First-principles data

calcium chloride (CaCl$_{2}$), freestanding sheet, -3% in-plane uniaxial strain perpendicular to the shortest lattice vector
functional: r2SCAN+D3(BJ)
ionization energy: 8.62 eV

trigonal lead cadmium sulfide (PbCdS$_{2}$) (P3m1)
functional: HSE06@PBE
theoretical band gap: 1.83 eV

monoclinic strontium lithium iron oxide (SrLiFeO$_{3}$) (P2/m)
functional: DFT-PBEsol
magnetic moment: 0.50 μB per atom

tetragonal calcium magnesium nickel oxide (Ca$_{2}$MgNiO$_{6}$) (P4/mmm)
functional: DFT-PBEsol
density: 3.937 g/cm³
mean distance to the nearest neighbour: 2.006 Å
lattice constant a: 3.831 Å
lattice constant c: 7.447 Å
mean distance from the Mg site to its 6 nearest neighbours: 1.939 Å

trigonal B$_{2}$AsSb (P3m1)
functional: PET-MAD-S 1.6 (machine-learned potential)
formation energy: 0.17 eV per atom

trigonal mercury cadmium selenide (HgCdSe$_{2}$) (P3m1)
functional: rev-vdW-DF2
remark: without LO-TO splitting
highest zone-center phonon: 174 cm⁻¹

trigonal InGa$_{2}$PAs$_{2}$ (P3m1), +1% [11$\bar{2}$0] uniaxial strain
functional: DFT-PBE
remark: without LO-TO splitting
highest zone-center phonon: 312 cm⁻¹

trigonal Al$_{6}$P$_{5}$As (P3m1), biaxial ε$_{∥}$ = -1%, (0001) plane
functional: DFT (r2SCAN)
theoretical smallest direct gap: 2.568 eV

hexagonal scandium gallium aluminum oxide (Sc$_{2}$GaAlO$_{6}$) (P$\bar{6}$m2), under 8 GPa
functional: hybrid DFT (HSE06)
theoretical band gap: 5.51 eV

Hf2ZrNbN4 (P-6m2)
functional: DFT-PBEsol
volume: 11.2 Å³ per atom

hexagonal tantalum tin sulfide (TaSnS$_{2}$) (P6$_{3}$/mmc), biaxial ε$_{∥}$ = +1%, (0001) plane
functional: DFT-PBEsol
density of states within about 0.2 eV of the Fermi level: 0.279 states/eV per atom
energy relative to the unstrained cell: 2.303 meV/atom
mean in-plane stress, positive in tension: 1.926 GPa

orthorhombic Mn-Pd-Ni compound MnPd$_{2}$Ni (Pmm2), +3.6% [100]/[010] shear strain
functional: DFT-PBEsol
mean distance to the nearest neighbour: 2.561 Å
shortest distance from Mn to its first shell of neighbours: 2.544 Å
longest distance from Mn to its first shell of neighbours: 2.865 Å